DFT results

ruthenium monosilicide (RuSi) in Pm-3m, vacancy-mediated Re diffusion, on Ru's site, paired with a vacancy of Ru, rich limits set by the pure elements or spontaneous vacancies, ignoring other compounds by PBEsol on r2SCAN geometries (remark: the same calculation in r2SCAN missed its lab check; diffusion in real samples may be far faster) => diffusion activation energy at the equilibrium vacancy concentration under Ru-rich conditions 5.99 eV, diffusion activation energy at the equilibrium vacancy concentration under Si-rich conditions 5.07 eV
V2AlC in P63/mmc, Au migration by the vacancy mechanism, on Al's site, paired with a vacancy of Al by RPBE on r2SCAN geometries (remark: the same calculation in r2SCAN missed its lab check; diffusion in real samples may be far faster) => activation energy of diffusion with equilibrium vacancies, referenced to bulk Al 3.36 eV